DFT results

r2SCAN ΔSCF on r2SCAN+rVV10 geometries run on bare Mo(110) slab, surface Mo atom (bonded to 10 Mo, and to 2 C of the adsorbate; level with the adsorbate-free surface's top heavy atom) beside the adsorbed product of the step W(CO)6 → W(CO)5* + CO*, coverage 0.89 × 10¹⁴ cm⁻² (remark: its lab check passed, but had no case like this; the product may have lower forms) finished: Mo 3d5/2 core-level binding energy relative to EF (calibrated against one experimental peak) = 227.59 eV, ΔEB(Mo 3d5/2) relative to the substrate line = -0.31 eV, initial-state term of ΔEB(Mo 3d5/2) relative to the substrate line = -0.27 eV, final-state relaxation term in BE(Mo 3d5/2) − BE(substrate Mo 3d5/2) = -0.04 eV
r2SCAN ΔSCF on r2SCAN+rVV10 geometries run on Si(100)-(2×1), with one H on each dimer atom, Mo atom (in C10H24MoN3; bonded to 3 N, and to Si of the surface) of the adsorbed product of the step Si-H* + Mo(NtBu)2(NMe2)2 → Si-Mo(NtBu)2(NMe2)* + HNMe2, coverage 0.85 per nm² (remark: its lab check passed, but had no case like this; its calibration, in a metal, may not carry over; the product may have lower forms; less sure for a transition metal in a compound) finished: molybdenum 3d5/2 ionisation energy referred to the adsorbate-free surface's vacuum level after calibration against a single measured line = 234.51 eV
LAK ΔSCF on r2SCAN geometries run on amorphous SiO2 film with Mo(110) top and bottom electrodes and 1.8 × 10¹⁴ cm⁻² of extra oxygen, Mo atom (bonded to 1 O at 1.95 Å and 10 Mo at 2.62 to 3.25 Å; in the electrode's outer plane) in a stack (remark: atoms' shifts narrowly missed their lab check; one small model of the interface; the stack has a lower, rebuilt form) finished: Mo 3d5/2 core-level binding energy referenced to EF and calibrated against one experimental peak = 228.32 eV, EB(Mo 3d) − mean EB(Mo 3d, electrode interior) = 0.20 eV
RPBE ΔSCF on r2SCAN+rVV10 geometries run on NH-terminated TiN(111) (1 ML of NH on the sites of the next N layer), Mo atom (in ClMoO2; bonded to 2 O and Cl, and to N of the surface) of the adsorbed product of the step N-H* + MoO2Cl2 → N-MoO2Cl* + HCl, coverage 1.08 × 10¹⁴ cm⁻² (remark: its lab check passed, but had no case like this; an idealized termination; its calibration, in a metal, may not carry over; the product may have lower forms; less sure for a transition metal in a compound) finished: Mo 3d5/2 core-level binding energy relative to EF (calibrated against one experimental peak) = 230.32 eV
r2SCAN ΔSCF on HSE06+D3(BJ) geometries run on h-BN on monolayer MoS2, mean line of the regular Mo atoms inside the monolayer MoS2 in a stack (remark: one small model of the interface) finished: core-level Mo 3d5/2 binding energy (from the valence band maximum of monolayer MoS2, calibrated to one measured line) = 228.47 eV
PBEsol ΔSCF on r2SCAN+rVV10 geometries run on hydroxylated monoclinic HfO2(-111) surface (2.3 terminal OH/nm², 2.3 bridging OH/nm²), Mo atom (in F5Mo; bonded to 5 F, and to 2 O of the surface) of the adsorbed product of the step O-H* + MoF6 → O-MoF5* + HF, coverage 0.76 × 10¹⁴ cm⁻² (remark: its lab check passed, but had no case like this; its calibration, in a metal, may not carry over; the product may have lower forms; less sure, as electrons probably drifted into a level that the hole pulls down; functionals disagree widely; less sure for a transition metal in a compound) finished: molybdenum 3d5/2 ionisation energy referred to the adsorbate-free surface's vacuum level after calibration against a single measured line = 238.48 eV
RPBE ΔSCF on r2SCAN+rVV10 geometries run on β-Mo2N (001) surface without adsorbates, surface Mo atom (bonded to 3 N; 0.3 Å below the surface's top heavy atom; one of 8 alike) (remark: its lab check passed, but had no case like this; its calibration, in a metal, may not carry over) finished: Mo 3d5/2 core-level binding energy relative to EF (calibrated against one experimental peak) = 228.18 eV
HSE06 ΔSCF on r2SCAN+rVV10 geometries run on α-cristobalite SiO2(101) with 4.9 single silanols per nm², Mo atom (in Cl3HMo; bonded to H and 3 Cl, and to O of the surface) of the adsorbed product of the step O-MoCl4* + AlHMe2 → O-MoHCl3* + AlMe2Cl (earlier: MoCl5 binds at O-H and loses Cl as HCl), coverage 0.61 per nm² (remark: its lab check passed, but had no case like this; its calibration, in a metal, may not carry over; the product may have lower forms; less sure, as electrons probably drifted into a level that the hole pulls down; about the mean of a spin-split line; functionals disagree widely; less sure for a transition metal in a compound) finished: molybdenum 3d5/2 ionisation energy referred to the adsorbate-free surface's vacuum level after calibration against a single measured line = 238.61 eV